Task: estimate the r²SCAN result for ZrTiMoPd [F4̄3m].
Answer: formation energy -0.35 eV per atom

Q: What does BEEF-vdW give for the (11-20) surface of PdPt2NiGe2 [P3m1] (8.0 Å film)?
A: The work function is 5.03 eV.

Q: What does GGA-PBEsol give for FeCoPt4Ni3 [Cm]?
A: The volume is 12.7 Å³ per atom.

Task: estimate the r²SCAN result for substitutional Nb on the Mo site in molybdenum phosphide (MoP) [P3m1] (1 in 18).
Answer: substitution energy -0.64 eV

Task: estimate the HSE result for Nb2Si3C5 [P3m1].
Answer: density of states within about 0.4 eV of the Fermi level 0.260 states/eV per atom

Q: What does N12-SX give for the (010) InAlTe₃ surface [Cc] (6.4 Å film) (remark: doubtful: it includes the strain energy of another functional's geometry)?
A: The surface energy is 0.30 J/m².

Q: What does r²SCAN give for the (112̄0) UCuGe surface [P6̄m2] (4.1 Å film) (remark: doubtful)?
A: The work function is 3.91 eV.

Q: What does LDA give for substitutional Si on the Al site in In₂GaAlAs₄ [R3m] (1 in 4) (remark: doubtful: it includes the strain energy of another functional's geometry)?
A: The substitution energy is 1.49 eV.

Task: estimate the HSE03 result for the (110) surface of Ti2VSn [P4/mmm] (7.0 Å film).
Answer: calculated band gap 0.00 eV

Q: What does HSE give for substitutional Br on the F site in RbH₂OF [Pnma] (1 in 8)?
A: The substitution energy is 2.35 eV.

Task: estimate the HSE result for the (001) BaSr₂Pd surface [Cmcm] (20.7 Å film).
Answer: density of states within about 0.2 eV of the Fermi level 0.589 states/eV per atom

Task: estimate the r²SCAN+rVV10 result for a neutral Ir vacancy (site 2 of 7) in Fe₃Ir₁₃ [Amm2] (32-atom cell, Ir-rich) (remark: doubtful: it includes the strain energy of another functional's geometry).
Answer: formation energy 2.36 eV